compound & symmetry & method & surface energy γ [J/m²] \\
\hline
ZrFe4Si2 (120) & No. 58 & r2SCAN & 2.1 \\